Calculated properties

crystal	symmetry	functional	result
SrAg2GeTe4	I222, no. 23	r²SCAN+rVV10	Ag 4d electron count per atom (filled states) 9.9; band center ε_4d − EF of occupied Ag states -4.64 eV; Ge 4s electron count per atom (filled states) 1.4; band center ε_4s − EF of occupied Ge states -10.10 eV; Ge 4p electron count per atom (filled states) 2.5; Te 5s electron count per atom (filled states) 1.8
zirconium cobalt nitride Zr3CoN	Cmcm, no. 63	r2SCAN	Fermi-level DOS projected onto Zr 4d orbitals (per eV per Zr atom) 0.48; Fermi-level DOS projected onto Co 3d orbitals (per eV per Co atom) 0.43; Fermi-level DOS projected onto N 2p orbitals (per eV per N atom) 0.040
Sc-Ni compound ScNi7	P-6m2, no. 187	r2SCAN	cell volume per atom 11 Å³/atom
Bi5MnFe4O15	P1	HSE06	calculated band gap 2.7 eV
AuSiAs	R3m	r2SCAN	E(VB) − E(VB−1) 0.00 eV
Eu5Bi3	P63/mcm	r²SCAN+rVV10	average Eu Bader charge 1.10 e; average Bi Bader charge -1.84 e
Na2Al2Se3S	C2, no. 5	r²SCAN+rVV10	EFG tensor eigenvalue Vzz for Na 1.06 ×10²¹ V/m²; ηQ(Na) 0.22; magnitude of the Na quadrupole coupling constant 2.65 MHz; highest pure quadrupole resonance frequency of sodium 1.34 MHz; EFG tensor eigenvalue Vzz for Al 1.29 ×10²¹ V/m²; ηQ(Al) 0.38
lithium bismuth oxide Li4Bi2O5	P-1, no. 2	r²SCAN shifted to the HSE06 gap	n(589 nm) at 16° from the a axis 2.14; refractive index at 589 nm at 29° to the c axis 2.18; n (λ = 589 nm, E at 9° to b) 2.27
BaMgAu2Ga	I-4m2	r2SCAN	bulk resistivity times mean free path along the axis where the product is largest 28.9 ×10⁻¹⁶ Ω m²
thallium monosulfide (TlS)	R-3m, no. 166	r²SCAN+rVV10	R(450 nm) 44 %; R(550 nm) 34 %; R(633 nm) 33 %; R(650 nm) 34 %
SrW2Si2C	P4/mmm, no. 123	r2SCAN	imaginary part of the dielectric constant due to interband transitions at 0.5 eV 21; imaginary part of the dielectric constant due to interband transitions at 0.75 eV 18; imaginary part of the dielectric constant due to interband transitions at 1 eV 19; imaginary part of the dielectric constant due to interband transitions at 1.25 eV 20; imaginary part of the dielectric constant due to interband transitions at 1.5 eV 21; imaginary part of the dielectric constant due to interband transitions at 2 eV 21
EuCu5Al7	Imm2	r2SCAN	Fermi-level DOS projected onto Eu 5d orbitals (per eV per Eu atom) 0.46; Fermi-level DOS projected onto Eu 4f orbitals (per eV per Eu atom) 0.74; Fermi-level DOS projected onto Cu 3d orbitals (per eV per Cu atom) 0.075; Fermi-level DOS projected onto Al 3p orbitals (per eV per Al atom) 0.23